First-principles data

## GeIn₂Se (space group No. 122)
DFT (r2SCAN) results
enthalpy of formation: -0.34 eV/atom

## Ca3Al3N5 (space group P-1)
DFT (r2SCAN) results
enthalpy of formation: -1.40 eV/atom

## Hf₃N₄Sc (space group No. 166)
DFT (r2SCAN) results
enthalpy of formation: -2.00 eV/atom

## CoGaMg (space group No. 74)
DFT (r2SCAN) results
enthalpy of formation: -0.20 eV/atom

## Au₁₇Ca₂ (space group No. 166)
DFT (r2SCAN) results
enthalpy of formation: -0.26 eV/atom

## KPO₂F₂ (potassium difluorophosphate) (space group No. 62)
DFT (r2SCAN) results
enthalpy of formation: -2.70 eV/atom

## BiCaPd (space group No. 62)
DFT (r2SCAN) results
enthalpy of formation: -0.82 eV/atom

## Hf₃Li₅Se₈ (space group No. 212)
r²SCAN+rVV10 results
enthalpy of formation: -1.50 eV/atom